* wurtzite Al0.75Sc0.25N with Ca on 4.17% of the cation sites and O on 4.17% of the anion sites, fully relaxed Al34Sc12Ca2N46O2 supercell, one special quasi-random structure: DFT (LDA) longitudinal wave velocity along the c axis at constant electric displacement 8.87 km/s
* wurtzite Al0.75Sc0.25N with O on 6.25% of the anion sites and compensating vacancies on 2.08% of the cation sites, (0001) film at +2% biaxial strain, one quasi-random Al35Sc12N45O3 cell: DFT (PBEsol) (remark: not checked against measurements) longitudinal wave velocity along the c axis at constant electric displacement 8.58 km/s
* w-GaN:Sc with Sc at 41.7% of cation sites, (0001) layer biaxially strained by +1%, one Ga28Sc20N48 quasirandom cell, no configurational averaging: DFT (r2SCAN) (remark: not checked against measurements) longitudinal wave velocity along the c axis at constant electric displacement 6.74 km/s
* wurtzite Al0.67Sc0.33N with Zn on 4.17% of the cation sites and O on 4.17% of the anion sites, stress-free, one quasi-random Al30Sc16Zn2N46O2 cell: DFT (LDA) longitudinal wave velocity along the c axis at constant electric displacement 8.32 km/s
* wurtzite-type ZnO containing Sn at 4.17% of cation sites and charge-balancing cation vacancies at 4.17% of cation sites, fully relaxed Zn44Sn2O48 supercell, one special quasi-random structure: DFT (LDA) (remark: not checked against measurements; the gap is narrow, which makes responses unsure) longitudinal wave velocity along the c axis at constant electric displacement 5.95 km/s
* AlN (wurtzite), Ca content 16.7% and Zr content 16.7% of cation sites, (0001) layer biaxially strained by -2%, one Al32Ca8Zr8N48 quasirandom cell, no configurational averaging: DFT (PBEsol) (remark: not checked against measurements) longitudinal wave velocity along the c axis at constant electric displacement 8.33 km/s
* wurtzite-type Zn0.67Mg0.33O containing La at 12.5% of cation sites and charge-balancing cation vacancies at 6.25% of cation sites, fully relaxed Zn23Mg16La6O48 supercell, one special quasi-random structure: hybrid DFT (HSE06) (remark: not checked against measurements) longitudinal wave velocity along the c axis at constant electric displacement 5.92 km/s
* w-Al0.67Sc0.33N:La with La at 8.33% of cation sites, (0001) layer biaxially strained by 0%, one Al28Sc16La4N48 quasirandom cell, no configurational averaging: DFT (LDA) (remark: not checked against measurements) longitudinal wave velocity along the c axis at constant electric displacement 8.01 km/s